P-doped Σ9 (221)[1-10] symmetric tilt grain boundary in bcc Mo, one solute atom per 0.89 nm² | r2SCAN (remark: this method missed its lab check) | solute binding energy at the most stable site relative to a substitutional site in bulk Mo, negative if bound: -2.27 eV
Cu at the Mo(110)/TiN(001) coincidence interface, one solute atom per 0.84 nm², matched at 12:10 surface cells, rotated by 26.2°, TiN strained by -1.9% and -4.1% | PBEsol (remark: not checked against measurements; an idealized interface, with no sites tried inside the TiN) | solute binding energy at the most stable site relative to a substitutional site in bulk Mo, negative if bound: -1.30 eV
interfacial Cl in the Mo(110)/SiO2(0001) coincidence interface (crystalline SiO2, α-quartz structure, O-terminated), one solute atom per 1.19 nm², matched at 17:6 surface cells, rotated by 4.7°, SiO2 strained by -0.9% and -4.3% | PBEsol (remark: not checked against measurements; an idealized interface, with no sites tried inside the SiO2; the partner has distorted) | solute binding energy at the most stable site relative to a substitutional site in bulk Mo, negative if bound: -4.00 eV
S at the Mo(110)/Ru(0001) coincidence interface, most stable interstitial site, one solute atom per 1.05 nm², matched at 15:16 surface cells, rotated by 24.7°, Ru strained by 3% and 0.9% | r2SCAN (remark: not checked against measurements; an idealized interface, with no sites tried inside the Ru) | solute segregation energy, referenced to a substitutional site in bulk Mo (negative values favour segregation): -0.57 eV